Calculated properties

DFT-r2SCAN predicts that a neutral Hf-on-Ag antisite (site 2 of 2) in HfAg₂RbCsSe₄ (P2) (36-atom supercell) has a mean outward shift of the defect site's first shell of neighbours of -0.097 Å and a largest shift of a host atom of 0.173 Å.
DFT-r2SCAN gives a neutral Ga-on-Se antisite in GaCr₂Se₄ (Fd-3m) (28-atom supercell) a mean outward shift of the defect site's first shell of neighbours of 0.081 Å and a largest shift of a host atom of 0.155 Å.
DFT-r2SCAN predicts that a neutral W monovacancy (site 3 of 4) in WTa (P-1) (32-atom supercell) has a mean outward shift of the defect site's first shell of neighbours of -0.071 Å and a largest shift of a host atom of 0.124 Å.
DFT-r2SCAN predicts that a neutral Zn-on-V antisite in VZn3Ga3 (R-3m) (28-atom cell) has a mean outward shift of the defect site's first shell of neighbours of 0.007 Å and a largest shift of a host atom of 0.050 Å.
DFT-r2SCAN predicts that a neutral Mg monovacancy (7-fold site) in Ag₂PdMg₄ (R-3m) (28-atom supercell) has a mean outward shift of the defect site's first shell of neighbours of -0.065 Å and a largest shift of a host atom of 0.263 Å.
r2SCAN+D3(BJ) predicts that a neutral S monovacancy (site 3 of 4) in VWS₂Se₂ (P3m1) (36-atom supercell) has a mean outward shift of the defect site's first shell of neighbours of 0.438 Å and a largest shift of a host atom of 1.689 Å.
DFT-r2SCAN predicts that a neutral Pt monovacancy in Al₄PtIr₃ (P4/mmm) (32-atom supercell) has a mean outward shift of the defect site's first shell of neighbours of -0.033 Å and a largest shift of a host atom of 0.058 Å.
DFT-r2SCAN gives a neutral As-on-Ga antisite (next to 2 As and 2 Sb) in Ga₆PAs₃Sb₂ (C222) (24-atom supercell) a mean outward shift of the defect site's first shell of neighbours of 0.111 Å and a largest shift of a host atom of 0.317 Å.